HSE06 gives the (010) surface of Ga2AlB2P5 (Cm) (7.1 Å film) a surface energy of 0.9 J/m2.
PET-OMAD-S (machine-learned potential) gives a (0 0 1)-oriented Sr2Ag surface (Pnma) (11.1 Å thick film) a surface energy of 0.4 J/m2.
r2SCAN predicts that a (0 1 0)-oriented Li3Tl2Br5 surface (C2/m) (4.2 Å thick film) has a surface energy of 0.2 J/m2.
PBEsol predicts that a (11-20)-oriented ordered Hg0.25Zn0.75S surface (P3m1) (5.8 Å thick film) has a surface energy of 0.4 J/m2.